{"compound": "LaH2Br", "space_group": "R-3m", "system": "at 4.5 GPa", "method": "HSE06+D3", "computed band gap [eV]": 3.24}
{"compound": "Mo2P3", "space_group": "P-6m2", "method": "r2SCAN meta-GGA", "computed band gap [eV]": 0.00}
{"compound": "ClLi4N", "space_group": "R-3m", "system": "(0001)-plane biaxial strain: -1%", "method": "rev-vdW-DF2", "computed band gap [eV]": 1.87}
{"compound": "Hf2Sn3W", "space_group": "R-3m", "method": "DFT (PBEsol)", "computed band gap [eV]": 0.00}
{"compound": "TiW2", "space_group": "Cmmm", "method": "HSE06 hybrid DFT", "computed band gap [eV]": 0.00}
{"compound": "Al3InN3P", "space_group": "Pm", "system": "(001) in-plane biaxial strain of -2.25%, no out-of-plane cell relaxation", "method": "HSE06 hybrid DFT", "computed band gap [eV]": 0.77}
{"compound": "Al2AsSb", "space_group": "Pmn21", "method": "DSH", "computed band gap [eV]": 1.40}
{"compound": "BaCuLaS3", "space_group": "Cmcm", "method": "DD-r2SCANH", "computed band gap [eV]": 2.70}
{"compound": "CdCN2", "space_group": "R-3m", "method": "HSE06@PBE", "computed band gap [eV]": 3.54}
{"compound": "CaO6Sb2Sn", "space_group": "R3", "system": "under +0.75% shear between [1-100] and [0001]", "method": "optB88-vdW", "computed band gap [eV]": 3.15}
{"compound": "Ag2Se3Ti", "space_group": "Imm2", "method": "HSE06 hybrid DFT", "computed band gap [eV]": 1.64}
{"compound": "LiLaS2", "space_group": "I41/amd", "system": "on the lattice of LiYS2", "method": "TPSS", "computed band gap [eV]": 1.67}